Simulation summary

Compound & Space group & Case & Method & Result \\
\hline
YLuAl2O6 & P-3m1 & +2.4% uniaxial deformation along [0001] & DFT (r2SCAN) & cell volume per atom 11.6 Å³ per atom \\
TaW2ReSe8 & Pmm2 & -0.8% uniaxial deformation along [001] & PBE+D3(BJ) & magnetic moment 0.02 μB per atom \\